* Hf(NEtMe)4 adsorbed on bare Co(0001), molecular adsorption, coverage 0.68 nm⁻²: vdW-DF2 shortest bond from adsorbate Hf to surface Co 3.37 Å
* an isolated pair of neutral Kr and Zr atoms, lowest electronic state found, the interaction energy over the bare nuclei's repulsion: scalar-relativistic r²SCAN (remark: not checked against measurements; r2SCAN's free Zr atom has a configuration that isn't the lowest in CCSD(T)) screening function at an interatomic distance of 1.6 Å 0.00160, screening function at an interatomic distance of 1.8 Å 0.000872, screening function at an interatomic distance of 2 Å 0.000460, screening function at an interatomic distance of 2.2 Å 0.000234, screening function at an interatomic distance of 2.4 Å 0.000107, screening function at an interatomic distance of 2.6 Å 4.41e-05
* c-silicon, Co interstitial defect next to substitutional Al (Coᵢ–Al_Si), charge 0, spin 1, about C3v symmetry, nucleus: Si with 4 Si at 2.36 to 2.39 Å and 1 Co at 2.77 Å, 2.77 Å from the atom with the most spin, mean of 3 alike: PBEsol on HSE06 geometries net spin within the atom's Voronoi cell 0.006 electrons
* HfZrO4 (space group Pc), Ti on Hf's site, polar orthorhombic phase, Hf and Zr in alternate (001) planes, charge +2, spin 1, about C1 symmetry, nucleus: O with 1 Ti at 1.90 Å, 1 Zr at 2.25 Å and 1 Hf at 2.53 Å, 2.75 Å from the atom with the most spin: HSE06 (remark: a lower, rearranged state exists) smallest-magnitude principal value of the ¹⁷O hyperfine tensor 11.8 MHz, intermediate-magnitude principal value of the ¹⁷O hyperfine tensor 12.6 MHz, ¹⁷O principal hyperfine coupling constant (largest in magnitude) -100 MHz, core-polarization contribution to the ¹⁷O isotropic hyperfine coupling constant 33.2 MHz